Simulation summary

Within r2SCAN+rVV10, an F atom (bonded to 2 Ru of the surface) of reacted hexafluorobutadiene (split into F (on Ru) and C4F5 (on O and Ru)) on Ru(0001) slab with an ordered (2×2) overlayer of O adatoms in threefold hcp positions (¼ monolayer) (coverage 0.99 per nm²) (remark: other products may be lower) is found to have a minimum adsorbate–substrate bond length d(F–Ru) of 2.12 Å, a longest F–Ru bond length to the surface of 2.15 Å and a perpendicular height above the outermost heavy atom of the adsorbate-free substrate of 0.6 Å.